Calculated properties

At the DFT (r2SCAN) level, ordered ScTe0.5Se0.5 (No. 187) shows a nearest neighbours (Sc–Se) of 2.78 Å and a nearest neighbours (Sc–Te) of 2.92 Å.

According to DFT (r2SCAN), CsRbGa2As2O7 (No. 44) has an energy of formation of -1.84 eV/atom.

According to DFT (r2SCAN), orthorhombic calcium hafnate has a bulk over shear modulus of 1.68, a longitudinal sound speed of 6.61 km/s, a transverse sound speed of 3.81 km/s, a mean sound speed of 4.23 km/s, a Debye temperature of 540 K and a minimum lattice thermal conductivity of 1.5 W/(m K).

At the r2SCAN+rVV10 shifted to the HSE06 gap level, BaCuSb (No. 109) shows a refractive index at 589 nm (across c) of 4.94 and a refractive index at 589 nm (along c) of 4.68.

According to DFT (r2SCAN), Hf3Ir2Zn (No. 123) has a states at the Fermi level of 0.56 per eV per atom.

According to r2SCAN+rVV10, C16H17NO2S (No. 2) has a mean Bader charge (C) of -0.02 e, a mean Bader charge (H) of 0.08 e, a mean Bader charge (O) of -1.39 e, a mean Bader charge (N) of -1.40 e and a mean Bader charge (S) of 3.17 e.

At the DFT (r2SCAN) level, NiAu5In4 (C2/m) shows a states at the Fermi level of 0.38 per eV per atom.

At the DFT (r2SCAN) level, HfAu3 (No. 59) shows a states at the Fermi level per eV per atom of its element (Hf 5d) of 0.94 and a states at the Fermi level per eV per atom of its element (Au 5d) of 0.084.